First-principles data

crystal; case; method; remark; adsorption energy of the reacted state relative to the gas-phase molecule (negative if exothermic) [eV]
SF4 on Si(100)-(2×1) bearing an OH–H pair on every dimer in the same-side (non-alternating) arrangement along the row; coverage 0.85 per nm², reacted: split into SF2 (unbound) and 2 × F (on Si), 2 S-F bonds opened; RPBE-D3//r2SCAN+rVV10; "not checked against measurements; other products may be lower"; -1.96
amorphous SiO2 bearing 4.1 Si-CH3 per nm², with adsorbed OH; coverage 0.69 per nm², reacted: its O on 1 Si, CH3 came loose from the slab, and in the surface 1 Si-C bond opened; RPBE-D3//r2SCAN+rVV10; "not checked against measurements; one small patch, and a learned potential made the glass; other products may be lower"; -2.34